Within DFT (r2SCAN), monoclinic Rb2YbP2O7 (C2/c) is found to have a mean atomic volume of 15.4 Å^3/atom.
rhombohedral Mg2Au4InSn (R-3m) was studied in DFT (r2SCAN), where its mean atomic volume equals 19.0 Å^3/atom.
Within DFT (r2SCAN), tetragonal ordered CaIn2.5Ga0.5 (I4/mmm) is found to have a mean atomic volume of 24.8 Å^3/atom.
Within DFT (r2SCAN), orthorhombic La3Ni3Ir (Cmcm) is found to have a mean atomic volume of 20.7 Å^3/atom.